First-principles data

When SrCuCo₂F₈ (Cmmm) is calculated with LDA (VWN), the net magnetic moment μ is 0.52 μ_B/atom.

We ran HSE06 on CuAl2-type AgIn₂ and found that its electronic DOS in a window of about ±0.4 eV centered on the Fermi energy is 0.355 states/eV per atom.